Calculated properties

With HSE06, we obtain for the point defect Pt_i in Bi3SbTe6 (space group No. 166) (an ordered alloy) (remark: this charge state isn't settled) a distance from the Pt atom to its nearest neighbour, Te (charge +3) of 2.74 Å, a distance from the Pt atom to its nearest neighbour, Te (charge +1) of 2.78 Å and a distance from the Pt atom to its nearest neighbour, Sb (charge 0) of 2.56 Å.